Crystal, Space group, Method, DOS within ~0.4 eV of EF [states/eV per atom], Spin polarization near the Fermi level [%], Highest spin moment of any atom [μ_B]
Ca3Fe2CuO6, C2/m, LDA, 0.486, -63.52, 2.608